Simulation summary

crystal & case & functional & remark & result & expt. \\
\hline
D022 NbNi3 & - & RPBE & - & lattice constant a 3.669 Å; lattice constant c 7.548 Å & a = 3.624, c = 7.406 Å (γ'' (body-centred tetragonal)) \\
the reaction TiBr* → Ti* + Br* on Si-terminated C49-TiSi2(021) (axes a < c < b) & - & rev-vdW-DF2 & this method missed its lab check; the surface itself rearranges & activation barrier from the adsorbed reactant 1.03 eV & - \\
Σ67 STGB in fcc Ir (GB plane (972), rotation axis [-111]) & - & DFT (r2SCAN) & not checked against measurements & work of separation 4.37 J/m² & - \\
a-InGaZnO4 (low density, 4.75 g/cc) & O atom (bonded to 1 Ga and 2 Zn; 3.79 Å from the defect) at interstitial H (charge +1; as a hydroxyl; nearest metals Ga at 2.4 Å, Zn at 2.5 Å, Zn at 2.7 Å, Zn at 2.7 Å and Zn at 3.2 Å) & HSE06 on r2SCAN geometries & such values missed their lab check; a learned potential made the glass & quadrupole coupling C_Q of ¹⁷O 5.75 MHz & - \\